When a vacancy on the Ga site near the interface of Al2O3 and As-terminated In0.5Ga0.5As (001) (d = 8.4 Å from interface 2 into In0.5Ga0.5As, bottom As-terminated (001) face of In0.5Ga0.5As facing Al2O3, 4-fold As coordination) is calculated with HSE (remark: one site in one model; one charge is only metastable; the defect moves or rebonds away from this site; not converged with the cell's size; this method missed its lab check; includes rebonding), the vertical charge transition level above the In0.5Ga0.5As VBM (charge 0 → +1) is 0.30 eV, the structural relaxation energy after vertical charging, q = 0 to q = +1 is 0.71 eV and the mass-weighted displacement ΔQ between charge states +1 and 0 is 36.7 amu^½ Å. We ran r2SCAN+rVV10 on rocksalt Al0.75Sc0.25N co-doped with 2.08% Ca on the cation sublattice and 2.08% O on the anion sublattice (fully relaxed, single Al35Sc12CaN47O SQS) and found that its effective coordination number of aluminum is 5.8, its mean bond length of aluminum atoms is 2.057 angstrom, its effective coordination number of scandium is 5.9, its mean bond length of scandium atoms is 2.156 angstrom, its effective coordination number of calcium is 5.9 and its mean bond length of calcium atoms is 2.222 angstrom. We ran r2SCAN-D4/SMD//B3LYP-D4 with 12 explicit outer waters on the aqueous equilibrium [Rh(H2O)6]³⁺ + NO3⁻ ⇌ [Rh(NO3)(H2O)5]²⁺ + H2O (ligand, in any protonation state: nitrate) (remark: the same calculation in ωB97M-V/SMD missed its lab check; the method's mean absolute error on like measurements is 2.9 log units) and found that its log₁₀ K_bind (25 °C) is 2.8. When an ordered monolayer of the phosphonic acid C12H24F3O3P (R-PO(OH)2 → RPO3H* + ½ H2, R = 12,12,12-trifluorododecyl) on bare Cu(100) surface (1-molecule cell, 3.94 molecules/nm²) is calculated with rev-vdW-DF2 (remark: not checked against measurements), the grafting energy per molecule from the vapour onto the ungrafted surface (favourable when negative) is -2.62 eV, the area-normalised energy of reaction between the uncoated substrate and the vapour (negative when exothermic) is -10.3 eV/nm² and the work function Φ of the uncoated substrate is 4.82 eV. We ran RPBE//rev-vdW-DF2 on the CH2CHCHCH2* + O* → CH2CHCHCH* + OH* step on the (100) surface of Rh (remark: not checked against measurements) and found that its reaction energy with each species adsorbed separately is -0.02 eV. When a Si atom (in C3H9Si; bonded to 3 C, and to Pt of the surface) of reacted SiHMe3 (split into C3H9Si (on Pt) and H (on Pt)) on clean Pt(111) surface (at a coverage of 0.94/nm²) is calculated with RPBE ΔSCF on r2SCAN+rVV10 geometries (remark: not checked against measurements; other products may be lower), the core-level Si 2p3/2 binding-energy shift (relative to Si bonded to H and 3 C in gaseous SiHMe3, after adding the adsorbate-free surface's work function) is -1.20 eV. We ran DD-PBE0 on HSE06 geometries on C on O's site next to S on O's site in α-quartz SiO2 (P3221) (charge +1, spin 1/2, about C1 symmetry, nucleus: O with 2 Si at 1.58 to 1.63 Å, 3.98 Å from the atom with the most spin) and found that its ¹⁷O hyperfine coupling (Axx + Ayy + Azz)/3 is -4.95 MHz, its electron–nuclear dipolar coupling constant T for ¹⁷O (A∥ = A_iso + 2T) is -1.91 MHz, its ¹⁷O quadrupolar coupling constant CQ is -5.49 MHz and its local spin population from Voronoi analysis is 0.010 electrons. When a Zn atom (bonded to 4 O; 3.69 Å from the defect) at an O vacancy (charge +2; the missing O was bonded to 1 In and 3 Zn; nearest metals Zn at 2.2 Å, Zn at 2.2 Å, In at 2.6 Å, Zn at 2.6 Å and Zn at 3.5 Å) in amorphous In-Zn oxide (In:Zn = 1:3) is calculated with r²SCAN (remark: such values missed their lab check; a learned potential made the glass), the ⁶⁷Zn NMR quadrupolar coupling parameter C_Q is -17.7 MHz and the EFG tensor asymmetry is 0.16. We ran transition-state theory on HSE06-D3(BJ)//r2SCAN+rVV10 on the reaction Ga(CH3)3(g) → Ga(CH3)2* + CH3* (dissociative adsorption; Ga(CH3)2 goes to the Sb atom and CH3 to the Ga atom) at two bonded surface atoms (bare Ga and bare Sb) on clean GaSb (110) (A = 1.58 nm² per surface cell) (remark: r2SCAN+rVV10 missed its lab check on barriers) and found that its log10 of the gas-surface reaction rate in s⁻¹ per free site at a reactant gas pressure of 1 Torr and 550 °C is 3.7, its log10 of the gas-surface reaction rate in s⁻¹ per free site at a reactant gas pressure of 1 Torr and 700 °C is 3.1, its log₁₀ of the first-order rate constant for reaction from the adsorbed state, in s⁻¹, at 400 °C is 10.0, its log₁₀ of the first-order rate constant for reaction from the adsorbed state, in s⁻¹, at 550 °C is 10.3 and its log₁₀ of the first-order rate constant for reaction from the adsorbed state, in s⁻¹, at 700 °C is 10.6. We ran r2SCAN on HSE06 geometries on the Va(C)-Mg(C) complex in cubic diamond (carbon) (charge +1, spin 3/2, about C2h symmetry, nucleus: C with 4 C at 1.53 to 1.56 Å, 4.46 Å from the atom with the most spin, mean of 4 alike) (remark: a state with opposed spins is lower; the ground state is unsure) and found that its local spin population from Voronoi analysis is 0.019 electrons. When MoF2* → MoF* + F* on the Mo/Si-terminated (110) surface of tetragonal MoSi2 is calculated with harmonic transition-state theory on rev-vdW-DF2 (remark: this method missed its lab check on barriers), the 200 °C forward rate constant, log10(k/s⁻¹) is 5.0, the 300 °C forward rate constant, log10(k/s⁻¹) is 6.4, the 400 °C forward rate constant, log10(k/s⁻¹) is 7.4 and the log10 of the reverse rate constant in s⁻¹ at 300 °C, per site at unit coverages is 8.7. When a free-standing wurtzite (P6_3mc) GaN(0001) slab with 7 cation layers (2×2 surface cell, positive face with 3 OH⁻ added, negative face with 3 H⁺ added, 1 In replacing Ga per 35 Å² cell, located in the positive face's outermost cation layer) is calculated with LDA on r2SCAN+rVV10 geometries (remark: not checked against measurements), the solution energy (taking up wurtzite InN and giving off wurtzite GaN) is -0.875 eV per In. We ran HSE06 on r2SCAN geometries on an In atom (bonded to 5 O; 3.82 Å from the defect) at an O vacancy holding one H (charge +1; as H on metal; the missing O was bonded to 2 In and 1 Ga; nearest metals Ga at 1.8 Å, In at 2.2 Å, In at 2.3 Å, In at 3.6 Å and Ga at 3.7 Å) in amorphous In-Ga-Zn-O (In:Ga:Zn = 3:2:1) (remark: such values missed their lab check, which had only other elements; a learned potential made the glass) and found that its C_Q(¹¹⁵In) is 270 MHz. We ran RPBE on rescaled r2SCAN geometries on a free-standing 1.27 nm diameter [110] nanowire of TaC (Fm-3m) (36 atoms per repeat, as Ta18C18, 300 K, current along the wire) (remark: not checked against measurements; functionals differ widely on its moments; its moments gain little, and may vanish with more k-points; another spin state competes) and found that its ballistic Landauer conductance at μ − EF = -0.2 eV is 7.80 G₀, its ballistic Landauer conductance at μ − EF = -0.1 eV is 8.49 G₀, its ballistic Landauer conductance at μ − EF = +0.1 eV is 5.85 G₀ and its ballistic Landauer conductance at μ − EF = +0.2 eV is 6.68 G₀. When gaseous Al(GeH3)Cl2 (name: dichloro(germyl)aluminium) is calculated with binary-encounter-Bethe (BEB) theory on G0W0 levels//ωB97X-D3(BJ) (remark: this method missed its lab check), the maximum of the total ionization cross section σ_ion(E) for electron collisions is 14.4 Å². When interstitial K in HfZrO4 (P21) (an ordered alloy, in the growth that favours it most, with chemical potentials relative to the elements of -0.03 eV for K) is calculated with r2SCAN with HSE06 band edges (remark: a lower state may be missing; not checked against measurements), the E_form at the VBM (q = +1) is 2.67 eV and the E_form (EF at midgap) is 5.52 eV.